Computed values

TiMoCo5Pt (Pmm2, No. 25) by DFT-PBEsol -> softest optical mode frequency at q = 0 (negative if unstable) 130.6 cm⁻¹
Hf3TiO2 (C2/m) by DFT-PBEsol -> softest optical mode frequency at q = 0 (negative if unstable) 108.0 cm⁻¹
Zr3TiSe (Pm-3m, No. 221) by N12 -> softest optical mode frequency at q = 0 (negative if unstable) -50.38 cm⁻¹
RbIn2TiCl6 (R3, No. 146) by PET-OMat-S (machine-learned potential) -> softest optical mode frequency at q = 0 (negative if unstable) 25.76 cm⁻¹